## amorphous-phase InGaZnO₄, O atom (bonded to 1 In, 1 Ga and 2 Zn; 2.68 Å from the defect) at interstitial H (charge -1; as H on metal; nearest metals Zn at 1.7 Å, In at 1.9 Å, Zn at 2.4 Å, In at 3.1 Å and Ga at 3.5 Å)
HSE06 on r2SCAN geometries results
remark: such values missed their lab check; a learned potential made the glass; usually not the lowest form at this charge
C_Q (e²qQ/h) of ¹⁷O: -2.06 MHz

## methyl-terminated amorphous SiO₂ with residual OH (2.8 Si-CH₃ and 1.4 OH per nm²), a model of SiOCH, inhibitor layer of 1,2,4-triazole (bound by triazole + OH* → C2H2N3* + H2O), in-plane cell area 1.45 nm²
r2SCAN+rVV10 results
remark: this method missed its lab check on layers' densities and losses; another form might fill its gaps; one patch of a glass that a learned potential made; the slab may have a lower form; this layer may not form
reaction energy per added molecule from 0 to 0.7 per nm²: 0.35 eV
reaction energy per added molecule from 0.7 to 1.4 per nm²: 1.58 eV